DFT results

r²SCAN gives monoclinic CaGe2O5 a static k value of 11.3. When CaGe2O5 (phase not stated) is measured, the static permittivity is 10.9 (ceramic, at 10 GHz).

r²SCAN predicts that MgLiFrTeSe (space group C222_1, No. 20) has a static k value of 8.4.

r²SCAN gives Lu3YS8 (space group P1, No. 1) a static k value of 11.3.

r²SCAN gives PtLi2H6 (space group Fm-3m, No. 225) (+2.4% biaxial strain in the (001) plane) a static k value of 14.3.

r²SCAN gives LiBa2O2Br (space group R-3m, No. 166) a static k value of 8.4.

r²SCAN+D4 gives Ba2H3Br (space group P-3m1, No. 164) a static k value of 10.2.

r²SCAN gives CaGaAlS4 (space group Cmcm) a static k value of 8.8.

GGA-PBEsol predicts that RuTiTe (space group F-43m, No. 216) has a static k value of 31.1.

r²SCAN+D3(BJ) predicts that ZrZn2O4 (space group Imma, No. 74) has a static k value of 17.6.

LDA predicts that cubic CaSiO3 perovskite (+3% biaxial strain in the (110) plane) has a static k value of 28.1. Measurements on unstrained CaSiO3 (wollastonite, P-1) find a static permittivity of 6.

r²SCAN+D4 predicts that CaO2 (space group C2/c, No. 15) (+2% uniaxial strain along [010]) has a static k value of 8.9.

r²SCAN gives Al3InPAs3 (space group Pmm2, No. 25) (-3% uniaxial strain along [010], other dimensions held) a static k value of 10.8.

GGA-PBEsol predicts that ZnSe (space group P3m1, No. 156) (+3% biaxial strain in the (0001) plane) (remark: doubtful) has a static k value of 10.9. Measurements on unstrained ZnSe (F-43m) find a static permittivity of 9.25 (296 K, below 20 Hz, capacitance).

r²SCAN predicts that GaZn2LiS4 (space group I-42m, No. 121) (at 5 GPa) has a static k value of 7.5.

r²SCAN+D3(BJ)-ATM gives Sr3AlO4F (space group I4/mcm) a static k value of 16.1.

GGA-PBEsol gives InGaAl4P2As4 (space group Cm) a static k value of 12.4.

GGA-PBEsol gives Na4Cl3Br (space group Pm-3m, No. 221) a static k value of 6.6.

r²SCAN predicts that Ca3SrS4 (space group P4/mmm, No. 123) (+1.5% uniaxial strain along [110], other dimensions held) has a static k value of 11.9.

r²SCAN predicts that ZrNaRb2OF5 (space group I4mm, No. 107) has a static k value of 8.0.

AM05 predicts that ZnMg3Te4 (space group P-43m, No. 215) has a static k value of 8.7.

GGA-PBEsol predicts that antifluorite Mg2C (+2.25% biaxial strain in the (110) plane) (remark: doubtful) has a static k value of 18.2.

GGA-PBEsol gives ZnCu2I3Cl (space group Cm, No. 8) a static k value of 7.2.

r²SCAN gives CuPS3 (space group P4_2/mnm, No. 136) (+3.6% uniaxial strain along [001], other dimensions held) a static k value of 8.6.

GGA-PBEsol gives zircon-type LuPO4 (space group I4_1/amd, No. 141) (at 6 GPa) a static k value of 8.6.

r²SCAN+D3(BJ)-ATM gives TaRbF6 (space group Fm-3m, No. 225) (-1% uniaxial strain along [001]) a static k value of 3.3.

r²SCAN predicts that PtLiCsF6 (space group P312, No. 149) has a static k value of 5.0.

r²SCAN gives Cd3MgTe4 (space group Amm2, No. 38) a static k value of 9.7.

r²SCAN predicts that Zn2SnSiN4 (space group I-4) (+2% biaxial strain in the (001) plane) has a static k value of 11.0.

r²SCAN gives GaZn2NaO4 (space group I-42m, No. 121) (+2% biaxial strain in the (110) plane, other dimensions held) a static k value of 8.0.

GGA-PBEsol gives AgAlO2 (space group P63/mmc) (-0.75% biaxial strain in the (11-20) plane) a static k value of 10.7.

GGA-PBEsol gives Mg3ZnSi2O8 (space group Cm) a static k value of 15.8.

GGA-PBEsol gives CaIn2O4 (space group P21/m) a static k value of 14.4.